Calculated properties

Ag2AsPSe4 (space group P1)
functional: r2SCAN+rVV10 and r2SCAN
strongest IR peak position: 340 cm-1
intensity of the strongest infrared line: 108 km/mol
total intensity of the IR-active modes: 726 km/mol
highest polar longitudinal optical phonon frequency: 380 cm-1

monoclinic SrB2Se4 (space group Cc, No. 9)
functional: DFT (r2SCAN)
strongest IR peak position: 537 cm-1
intensity of the strongest infrared line: 266 km/mol
total intensity of the IR-active modes: 1838 km/mol
highest polar longitudinal optical phonon frequency: 809 cm-1

MgZnO2 (space group P3m1)
functional: DFT (r2SCAN)
strongest IR peak position: 405 cm-1
intensity of the strongest infrared line: 742 km/mol
total intensity of the IR-active modes: 2015 km/mol
highest polar longitudinal optical phonon frequency: 666 cm-1

hexagonal NbCrBa2O6 (space group P6_3/mmc, No. 194)
functional: r2SCAN+U and HSE06
strongest IR peak position: 223 cm-1
intensity of the strongest infrared line: 3250 km/mol
total intensity of the IR-active modes: 13226 km/mol
highest polar longitudinal optical phonon frequency: 804 cm-1

rhombohedral Cd4MgS5 (space group R3m, No. 160)
functional: r2SCAN+rVV10 and r2SCAN
strongest IR peak position: 239 cm-1
intensity of the strongest infrared line: 1410 km/mol
total intensity of the IR-active modes: 2990 km/mol
highest polar longitudinal optical phonon frequency: 394 cm-1

rhombohedral Sr6YCrB6O18 (space group R-3, No. 148)
functional: r2SCAN+U and HSE06
strongest IR peak position: 1196 cm-1
intensity of the strongest infrared line: 7678 km/mol
total intensity of the IR-active modes: 24489 km/mol
highest polar longitudinal optical phonon frequency: 1351 cm-1

monoclinic SrB2O4 (strontium metaborate) (space group P2_1/c, No. 14)
functional: DFT (r2SCAN)
strongest IR peak position: 779 cm-1
intensity of the strongest infrared line: 1026 km/mol
total intensity of the IR-active modes: 5736 km/mol
highest polar longitudinal optical phonon frequency: 1221 cm-1

monoclinic DyNa3Cl6 (space group P2_1/c, No. 14)
functional: r2SCAN+rVV10 and r2SCAN
strongest IR peak position: 231 cm-1
intensity of the strongest infrared line: 155 km/mol
total intensity of the IR-active modes: 1504 km/mol
highest polar longitudinal optical phonon frequency: 300 cm-1

monoclinic FeBa2N2 (space group C2/m, No. 12)
functional: r2SCAN+U and HSE06
strongest IR peak position: 502 cm-1
intensity of the strongest infrared line: 1045 km/mol
total intensity of the IR-active modes: 4483 km/mol
highest polar longitudinal optical phonon frequency: 627 cm-1

rhombohedral BiLaBa3S6 (space group R-3c, No. 167)
functional: r2SCAN+rVV10 and r2SCAN
strongest IR peak position: 149 cm-1
intensity of the strongest infrared line: 2211 km/mol
total intensity of the IR-active modes: 5490 km/mol
highest polar longitudinal optical phonon frequency: 292 cm-1

orthorhombic CoC2N4H2 (cobalt hydrogencyanamide) (space group Pnnm, No. 58)
functional: r2SCAN and HSE06
strongest IR peak position: 2247 cm-1
intensity of the strongest infrared line: 1399 km/mol
total intensity of the IR-active modes: 4504 km/mol
highest polar longitudinal optical phonon frequency: 3459 cm-1

orthorhombic Zn(H2PO2)2 (zinc hypophosphite) (space group Pmma, No. 51)
functional: r2SCAN+rVV10 and r2SCAN
strongest IR peak position: 1115 cm-1
intensity of the strongest infrared line: 923 km/mol
total intensity of the IR-active modes: 4426 km/mol
highest polar longitudinal optical phonon frequency: 2459 cm-1

triclinic C18H10Ca2CuO14 (space group P-1, No. 2)
functional: r2SCAN+rVV10 and HSE06
strongest IR peak position: 3300 cm-1
intensity of the strongest infrared line: 3257 km/mol
total intensity of the IR-active modes: 22819 km/mol
highest polar longitudinal optical phonon frequency: 3751 cm-1

Hf3TiO8 (space group P-1)
functional: DFT (r2SCAN)
strongest IR peak position: 424 cm-1
intensity of the strongest infrared line: 1472 km/mol
total intensity of the IR-active modes: 14433 km/mol
highest polar longitudinal optical phonon frequency: 817 cm-1

barytocalcite barium calcium carbonate
functional: DFT (r2SCAN)
strongest IR peak position: 1466 cm-1
intensity of the strongest infrared line: 2061 km/mol
total intensity of the IR-active modes: 7174 km/mol
highest polar longitudinal optical phonon frequency: 1593 cm-1

monoclinic Li6PS5I
functional: DFT (r2SCAN)
strongest IR peak position: 352 cm-1
intensity of the strongest infrared line: 496 km/mol
total intensity of the IR-active modes: 4693 km/mol
highest polar longitudinal optical phonon frequency: 587 cm-1

trigonal Mg2CaSbAs (space group P3m1, No. 156)
functional: r2SCAN+rVV10 and r2SCAN
strongest IR peak position: 237 cm-1
intensity of the strongest infrared line: 724 km/mol
total intensity of the IR-active modes: 1727 km/mol
highest polar longitudinal optical phonon frequency: 286 cm-1

orthorhombic ZrInCuSe2S (space group Cmcm, No. 63)
functional: DFT (r2SCAN)
strongest IR peak position: 107 cm-1
intensity of the strongest infrared line: 1028 km/mol
total intensity of the IR-active modes: 3432 km/mol
highest polar longitudinal optical phonon frequency: 297 cm-1

orthorhombic Hg3Rb2Se4 (space group Ibam, No. 72)
functional: r2SCAN+rVV10 and r2SCAN
strongest IR peak position: 235 cm-1
intensity of the strongest infrared line: 150 km/mol
total intensity of the IR-active modes: 959 km/mol
highest polar longitudinal optical phonon frequency: 246 cm-1

monoclinic SnInF3 (space group Cm, No. 8)
functional: r2SCAN+rVV10 and r2SCAN
strongest IR peak position: 119 cm-1
intensity of the strongest infrared line: 474 km/mol
total intensity of the IR-active modes: 2108 km/mol
highest polar longitudinal optical phonon frequency: 479 cm-1

rhombohedral Cd4HgSe5 (space group R3m, No. 160)
functional: r2SCAN+rVV10 and r2SCAN
strongest IR peak position: 168 cm-1
intensity of the strongest infrared line: 675 km/mol
total intensity of the IR-active modes: 1729 km/mol
highest polar longitudinal optical phonon frequency: 202 cm-1

rhombohedral CrCuF6 (space group R-3, No. 148)
functional: r2SCAN+U and HSE06
strongest IR peak position: 534 cm-1
intensity of the strongest infrared line: 1198 km/mol
total intensity of the IR-active modes: 2470 km/mol
highest polar longitudinal optical phonon frequency: 604 cm-1

CaBi2Ta2O9 (space group Cmc21)
functional: DFT (r2SCAN)
strongest IR peak position: 217 cm-1
intensity of the strongest infrared line: 2596 km/mol
total intensity of the IR-active modes: 20468 km/mol
highest polar longitudinal optical phonon frequency: 900 cm-1

trigonal V2SnBaO8 (space group P-3, No. 147)
functional: DFT (r2SCAN)
strongest IR peak position: 809 cm-1
intensity of the strongest infrared line: 6213 km/mol
total intensity of the IR-active modes: 10321 km/mol
highest polar longitudinal optical phonon frequency: 980 cm-1

monoclinic Rb2Mo3O10 (rubidium trimolybdate) (space group C2/c, No. 15)
functional: DFT (r2SCAN)
strongest IR peak position: 701 cm-1
intensity of the strongest infrared line: 1349 km/mol
total intensity of the IR-active modes: 8841 km/mol
highest polar longitudinal optical phonon frequency: 986 cm-1

MgCoTeO6 (space group P-31c)
functional: r2SCAN+U and HSE06
strongest IR peak position: 450 cm-1
intensity of the strongest infrared line: 2511 km/mol
total intensity of the IR-active modes: 6379 km/mol
highest polar longitudinal optical phonon frequency: 749 cm-1

monoclinic Ba2Ta6O21Se2 (space group C2/m, No. 12)
functional: DFT (r2SCAN)
strongest IR peak position: 621 cm-1
intensity of the strongest infrared line: 8219 km/mol
total intensity of the IR-active modes: 48394 km/mol
highest polar longitudinal optical phonon frequency: 1013 cm-1

triclinic CaAs2S4 (space group P1, No. 1)
functional: r2SCAN+rVV10 and r2SCAN
strongest IR peak position: 272 cm-1
intensity of the strongest infrared line: 777 km/mol
total intensity of the IR-active modes: 2869 km/mol
highest polar longitudinal optical phonon frequency: 431 cm-1

orthorhombic CuBiSF2 (space group Cmcm, No. 63)
functional: DFT (r2SCAN)
strongest IR peak position: 102 cm-1
intensity of the strongest infrared line: 575 km/mol
total intensity of the IR-active modes: 1723 km/mol
highest polar longitudinal optical phonon frequency: 453 cm-1

Ga2O3 (space group Pbcn)
functional: DFT (r2SCAN)
strongest IR peak position: 314 cm-1
intensity of the strongest infrared line: 675 km/mol
total intensity of the IR-active modes: 3651 km/mol
highest polar longitudinal optical phonon frequency: 708 cm-1

Ga5P3Se2S (space group Pmm2)
functional: DFT (r2SCAN)
strongest IR peak position: 359 cm-1
intensity of the strongest infrared line: 608 km/mol
total intensity of the IR-active modes: 3146 km/mol
highest polar longitudinal optical phonon frequency: 420 cm-1

β-CuNa2P2O7
functional: r2SCAN and HSE06
strongest IR peak position: 1029 cm-1
intensity of the strongest infrared line: 1635 km/mol
total intensity of the IR-active modes: 6080 km/mol
highest polar longitudinal optical phonon frequency: 1236 cm-1